Task: estimate the r2SCAN+rVV10 result for Hf(CN2)2 [Pbcn].
Answer: density 4.10 g/cm³, energy above competing phases 46 meV/atom and cohesive energy 6.54 eV/atom

Q: What does r2SCAN give for orthorhombic YPd5Hg4 [Cmmm]?
A: The volume is 18.6 Å³ per atom.

Q: What does r2SCAN+U give for triclinic Ag3Ru2Sb(SO4)6 [P1]?
A: The bulk modulus is 43 GPa.

Task: estimate the r2SCAN result for orthorhombic MgZnSiO4 [Pnma].
Answer: shear modulus 72 GPa and Young's modulus 183 GPa